Calculated properties

HSE06 on r2SCAN+rVV10 geometries predicts that a freestanding HfO$_2$ membrane with (010) faces and 8 cation layers, derived from the monoclinic P21/c polymorph (bare) (remark: this method missed its lab check; the k-mesh can miss a band edge) has an ionization energy (IE) from the bulk VBM to the mean vacuum level of the two faces of 9.01 eV.
HSE06 on r2SCAN+rVV10 geometries gives a Pbcn Hf$_{0.5}$Zr$_{0.5}$O$_2$ (100) slab in vacuum (8 cation layers) (indexed on a 4.9 × 5.7 × 5.2 Å cell, Hf and Zr in alternate planes, bare) (remark: not checked against measurements; the k-mesh can miss a band edge) an IP (average of both sides) of 8.33 eV, a depth of the conduction band minimum below the vacuum level, averaged over both faces of 2.75 eV and a theoretical energy gap (counting any surface states) of 5.59 eV.
HSE06 on r2SCAN+rVV10 geometries predicts that an unsupported 6-cation-layer (001) slab cleaved from ferroelectric o-ZrO$_2$ (Pca21) (polar axis c, with 1 × (Cl⁻ added on the positive face and H⁺ added on the negative face) per 27 Å² cell) (remark: this method missed its lab check; sensitive to the arrangement of H; the k-mesh can miss a band edge) has an ionisation energy I from bulk E$_v$ at the surface with positive bound charge of 7.88 eV and an ionization energy from the bulk VBM at the negative polar surface of 7.55 eV.